First-principles data

KCrO₂Cl₂ (P-1) was studied in r2SCAN, where its V/N equals 24.0 Å³ per atom.
Within r2SCAN+rVV10, YCoSn (P-62m) is found to have a bulk modulus K of 94 GPa.
Within r2SCAN+D4, ScZr₃Cl₄ (R-3m) is found to have an E_form of -1.63 eV atom⁻¹.
Within r2SCAN, PbFCl-type zirconium oxysulfide is found to have an E_form of -2.77 eV atom⁻¹.
Within r2SCAN+rVV10, lithium tellurate (Imma) is found to have a bulk modulus K of 79 GPa.
Within r2SCAN+U, Li3NiF5 (Cm) is found to have an E_form of -2.86 eV atom⁻¹.
Within PBE, BiSbO3 (Imma) is found to have an E_form of -1.22 eV atom⁻¹.
AgHgBr₃ (Cm) was studied in r2SCAN+rVV10, where its E_form equals -0.46 eV atom⁻¹.
Within r2SCAN, Tl2BiF5 (P21/m) is found to have a mass density of 7.87 g/cm³, an energy above the lowest-energy combination of other phases of 20 meV atom⁻¹ and an E_coh per atom of 3.60 eV atom⁻¹.
Within r2SCAN, LiMn₂Sb₂ (P-3m1) is found to have a total magnetic moment per atom of 0.00 μB per atom.
La₂RhI₂ (R-3m) was studied in r2SCAN+D3, where its computed E_gap equals 0.00 eV.
BaNiO2 (Cmcm) was studied in HSE06, where its computed E_gap equals 2.68 eV.
Cu₃Mn₂O₆ (C2/m) was studied in r2SCAN, where its mass density equals 4.87 g/cm³ and its E_coh per atom equals 4.58 eV atom⁻¹.
lanthanum(III) selenide (P-3m1) was studied in HSE06, where its computed E_gap equals 2.53 eV. Experiment gives La2Se3 (I-43d) a band gap of 2.3 eV.
Within HSE06, NaPS₃ (Cc) is found to have a computed minimum direct band gap of 3.81 eV, a mass density of 1.98 g/cm³ and an energy above the lowest-energy combination of other phases of 12 meV atom⁻¹.
Within r2SCAN+rVV10, TlCrBr3 (C2/c) is found to have an E_form of -0.97 eV atom⁻¹.